Cd2Zn2SeTe3 in P3m1 | HSE | theoretical energy gap: 1.05 eV